First-principles data

crystal  symmetry  system  functional  remark  result
Co$_{6}$Cu$_{3}$NiRu$_{6}$  Fmm2  -  PBEsol  -  density of states within about 0.4 eV of the Fermi level 1.283 states/eV per atom; spin polarisation near the Fermi level -14.32 %; largest spin moment on one atom 1.452 μB; energy of mixing from Ru3Co3Cu2 and Ru3Co3Ni2 in the Pmm2 structure 0.571 meV/atom
C$_{8}$Mo$_{2}$Si$_{3}$Ti$_{3}$  P3m1  point defect Al$_{\mathrm{Si}}$ (site 1 of 3), 16.7% Al  PBEsol  -  density of states within about 0.4 eV of the Fermi level 0.344 states/eV per atom
InLa$_{2}$Rh$_{4}$Sn$_{3}$  P-4m2  -  MS-B86bl  -  density of states within about 0.4 eV of the Fermi level 0.661 states/eV per atom
C$_{3}$N$_{3}$Si$_{2}$Ti$_{8}$  P-3m1  point defect Zr$_{\mathrm{Ti}}$ (next to 6 N), 4.17% Zr  r2SCAN  -  density of states within about 0.4 eV of the Fermi level 0.314 states/eV per atom
AlMo$_{5}$Nb$_{6}$  C2/m  -  OFR2  -  density of states within about 0.4 eV of the Fermi level 0.657 states/eV per atom
CoFe$_{6}$Ni  R-3m  -  OFR2  -  density of states within about 0.4 eV of the Fermi level 0.709 states/eV per atom; spin polarisation near the Fermi level -44.73 %; largest spin moment on one atom 2.761 μB
BiMg$_{15}$  P-6m2  -  PBEsol  -  density of states within about 0.4 eV of the Fermi level 0.445 states/eV per atom
YbCo2  Fd-3m  -  BEEF-vdW  4f moments left out  density of states within about 0.4 eV of the Fermi level 1.168 states/eV per atom; spin polarisation near the Fermi level -68.29 %; largest spin moment on one atom 1.450 μB
Ga$_{5}$InMg$_{6}$  C2/m  point defect Vac$_{\mathrm{Mg}}^{×}$ (next to 6 Ga, 2 In and 4 Mg), 24-atom cell  LDA  -  density of states within about 0.4 eV of the Fermi level 0.381 states/eV per atom
Al$_{7}$Ti  C2/m  point defect Ti$_{\mathrm{i}}^{×}$, 32-atom cell  HSEsol  -  density of states within about 0.4 eV of the Fermi level 0.374 states/eV per atom
CoRuSi$_{2}$Y$_{2}$  P-4m2  point defect Vac$_{\mathrm{Ru}}^{×}$, 24-atom cell  LDA  -  density of states within about 0.4 eV of the Fermi level 0.676 states/eV per atom
Ba$_{2}$CaO$_{6}$Ru  Fm-3m  -  PBEsol  not the ground state  density of states within about 0.4 eV of the Fermi level 0.413 states/eV per atom; spin polarisation near the Fermi level 57.08 %; shear modulus (Hill average) 60.24 GPa; Young's modulus (Hill average) 155.2 GPa; elastic constant C11 237.4 GPa; elastic constant C12 64.25 GPa
C$_{3}$Nb$_{4}$Ta$_{2}$  Cm  point defect Mo$_{\mathrm{Nb}}$ (site 4 of 4), 1 in 12  MS0  -  density of states within about 0.4 eV of the Fermi level 0.361 states/eV per atom
FeSc$_{3}$Si$_{3}$  C2/m  point defect Ti$_{\mathrm{Sc}}$ (10-fold site), 1 in 18  OFR2  -  density of states within about 0.4 eV of the Fermi level 0.632 states/eV per atom
In$_{4}$S$_{3}$Se$_{2}$Te  Cm  -  HSE06+D3(BJ)  -  density of states within about 0.4 eV of the Fermi level 0.032 states/eV per atom
W3ReSe8  Imm2  -  r2SCAN  -  density of states within about 0.4 eV of the Fermi level 0.203 states/eV per atom
La2Ni3P4  P-4m2  Mn substituting for Ni (site 3 of 3), 1 in 12  r2SCAN  -  density of states within about 0.4 eV of the Fermi level 0.386 states/eV per atom; spin polarisation near the Fermi level -5.59 %; net spin moment of the cell 4.081 μB; largest spin moment on one atom 3.503 μB
Au2CuSn3  P312  neutral Sn interstitial, 36-atom cell  r2SCAN  -  density of states within about 0.4 eV of the Fermi level 0.337 states/eV per atom
Ba$_{5}$La$_{3}$S$_{8}$  R-3m  point defect Br$_{\mathrm{S}}$ (next to 4 Ba and 2 La), 1 in 16  r2SCAN  -  density of states within about 0.4 eV of the Fermi level 0.398 states/eV per atom
Al$_{2}$IrMg$_{4}$Pt  P-6m2  point defect Ag$_{\mathrm{Pt}}$, 1 in 4  r2SCAN  -  density of states within about 0.4 eV of the Fermi level 0.385 states/eV per atom
HfNiSb  Pmma  -  r²SCAN+D3(BJ)  doubtful: the average over energy may be far from the value at the Fermi level itself, and can even change the other way  density of states within about 0.4 eV of the Fermi level 0.545 states/eV per atom
Al$_{4}$N$_{3}$P  P3m1  point defect Te$_{\mathrm{P}}$, 1 in 4  TPSS  -  density of states within about 0.4 eV of the Fermi level 0.101 states/eV per atom
BiPd$_{6}$Sc  P4/mmm  -  PBEsol  -  density of states within about 0.4 eV of the Fermi level 0.393 states/eV per atom
LaZrNi2Ge2  P-3m1  neutral Ni vacancy, 24-atom cell  PBEsol  -  density of states within about 0.4 eV of the Fermi level 0.605 states/eV per atom
Sr3Mg2In9  C2/m  Ge substituting for In (8-fold site), 1 in 18  SG4  -  density of states within about 0.4 eV of the Fermi level 0.391 states/eV per atom
HfNbMn2  Fm-3m  -  PBEsol  -  density of states within about 0.4 eV of the Fermi level 0.856 states/eV per atom; spin polarisation near the Fermi level -22.25 %; largest spin moment on one atom 0.394 μB
Y2PdGa  Fm-3m  Hf substituting for Y, 1 in 16  PBEsol  -  density of states within about 0.4 eV of the Fermi level 0.676 states/eV per atom
Au$_{5}$Cu$_{3}$  Cmmm  point defect Ni$_{\mathrm{Au}}$ (site 1 of 3), 1 in 20  PBEsol  -  density of states within about 0.4 eV of the Fermi level 0.328 states/eV per atom
PtSe  P6$_{3}$/mmc  -  mBEEF  -  density of states within about 0.4 eV of the Fermi level 0.523 states/eV per atom
Al$_{2}$IrO$_{6}$  P4$_{2}$/mnm  -  HISS  -  density of states within about 0.4 eV of the Fermi level 0.197 states/eV per atom
AlLaNi  P2$_{1}$/c  point defect Ga$_{\mathrm{Al}}$, 1 in 8  vdW-DF-C09  -  density of states within about 0.4 eV of the Fermi level 0.609 states/eV per atom
CoNbSi$_{2}$Zr  I-4m2  -  mBEEF  -  density of states within about 0.4 eV of the Fermi level 0.578 states/eV per atom; spin polarisation near the Fermi level -0.83 %; largest spin moment on one atom 1.507 μB